Simulation summary

* ordered Hf0.6Zr0.4N (Cm), neutral vacant zirconium site (Va_Zr) (site 2 of 2), 30-atom simulation cell, with respect to the elemental phases: PET-MAD-S 1.6 (machine-learned potential) formation energy 2.9 eV
* MoCuO4 (Cmcm): HSE03 net magnetic moment 0.2 μB/atom
* ZrHfS2Te2 (Cm), 2D form, 2L: rVV10 cleavage energy 0.4 J/m2
* (001)-oriented SnPdBa surface (P213), d_slab = 10.6 Å: HSE density of states within about 0.2 eV of the Fermi level 0.429 states/eV per atom